Computed values

When cobalt monoxide (#166) is calculated with r2SCAN+U, the VB1–VB2 splitting in the spin channel of the VBM is 0.72 eV. When Na6(AsF6)F6 (P-1) is calculated with r2SCAN meta-GGA, the VB1–VB2 splitting in the spin channel of the VBM is 0.12 eV and the E_VBM − E_VBM(opposite spin) is 0.04 eV. We ran r2SCAN+U on Ca2MnSbO6 (#11) and found that its VB1–VB2 splitting in the spin channel of the VBM is 0.03 eV. We ran r2SCAN meta-GGA on NaCrP2S7 (#5) and found that its VB1–VB2 splitting in the spin channel of the VBM is 0.06 eV. We ran r2SCAN meta-GGA on KCuPaS3 (#63) and found that its VB1–VB2 splitting in the spin channel of the VBM is 0.00 eV. When CeYBr3 (#12) is calculated with r2SCAN+rVV10, the VB1–VB2 splitting in the spin channel of the VBM is 0.00 eV. We ran r2SCAN meta-GGA on KPd2F5 (#62) and found that its VB1–VB2 splitting in the spin channel of the VBM is 0.00 eV. When TmFeO3 (Pnma) is calculated with r2SCAN+U, the VB1–VB2 splitting in the spin channel of the VBM is 0.00 eV. We ran r2SCAN+rVV10 on K3LaU2Te6 (#12) and found that its VB1–VB2 splitting in the spin channel of the VBM is 0.00 eV. We ran r2SCAN+rVV10 on Rb2US2Br2 (#139) and found that its VB1–VB2 splitting in the spin channel of the VBM is 0.12 eV. We ran r2SCAN+U on Li2NiP2O7 (#4) and found that its VB1–VB2 splitting in the spin channel of the VBM is 0.06 eV. We ran r2SCAN meta-GGA on EuYF5 (C2/c) and found that its VB1–VB2 splitting in the spin channel of the VBM is 0.00 eV. We ran r2SCAN+rVV10 on TlNpCl5 (#15) and found that its VB1–VB2 splitting in the spin channel of the VBM is 0.22 eV. When BaCoN3 (#12) is calculated with r2SCAN meta-GGA, the VB1–VB2 splitting in the spin channel of the VBM is 0.00 eV. We ran r2SCAN+U on MgVO3 (#63) and found that its VB1–VB2 splitting in the spin channel of the VBM is 0.00 eV. We ran r2SCAN+rVV10 on Rb4CeDy3S8 (#166) and found that its VB1–VB2 splitting in the spin channel of the VBM is 2.02 eV and its E_VBM − E_VBM(opposite spin) is 1.99 eV. We ran r2SCAN+U on Ruddlesden-Popper K3Ni2F7 and found that its VB1–VB2 splitting in the spin channel of the VBM is 0.00 eV. When MnCr2GeSe6 (#146) is calculated with r2SCAN meta-GGA, the VB1–VB2 splitting in the spin channel of the VBM is 0.00 eV. We ran r2SCAN meta-GGA on Y2MgRhO6 (#146) and found that its VB1–VB2 splitting in the spin channel of the VBM is 0.09 eV. When Cd2RhNpO8 (Cmmm) is calculated with r2SCAN meta-GGA, the VB1–VB2 splitting in the spin channel of the VBM is 0.12 eV. When IrP2O7 (#2) is calculated with r2SCAN meta-GGA, the VB1–VB2 splitting in the spin channel of the VBM is 0.03 eV. We ran r2SCAN+U on PbFe2V2O8F2 (#12) and found that its VB1–VB2 splitting in the spin channel of the VBM is 0.00 eV. When CrSeS (#164) is calculated with r2SCAN+rVV10, the VB1–VB2 splitting in the spin channel of the VBM is 0.11 eV. We ran r2SCAN+U on Sr3MnTi2O9 (#164) and found that its VB1–VB2 splitting in the spin channel of the VBM is 0.00 eV. We ran r2SCAN+U+rVV10 on BaCaMn2Cl8 (#147) and found that its VB1–VB2 splitting in the spin channel of the VBM is 0.00 eV. We ran r2SCAN meta-GGA on Rb3NpF6 (P21/c) and found that its VB1–VB2 splitting in the spin channel of the VBM is 0.00 eV. We ran r2SCAN+U on Sr2Mn2O5 (#65) and found that its VB1–VB2 splitting in the spin channel of the VBM is 0.87 eV. We ran r2SCAN+U+rVV10 on KMnBr2F (#123) and found that its VB1–VB2 splitting in the spin channel of the VBM is 0.12 eV. We ran r2SCAN meta-GGA on AgCu5F12 (#2) and found that its VB1–VB2 splitting in the spin channel of the VBM is 0.02 eV. We ran r2SCAN+rVV10 on KMnP (#129) and found that its VB1–VB2 splitting in the spin channel of the VBM is 0.00 eV. When CaNi2RuO6 (#146) is calculated with r2SCAN+U, the VB1–VB2 splitting in the spin channel of the VBM is 0.05 eV. We ran r2SCAN+U on Co2O(PO4) (#15) and found that its VB1–VB2 splitting in the spin channel of the VBM is 0.13 eV.